Simulation summary

crystal  system  functional  remark  ionization potential [eV]
HAlO₂  neutral O-site vacancy (V(O)) (4-fold site) in a sheet, calculated in a cell of 32 atoms  r²SCAN+D4  doubtful  3.32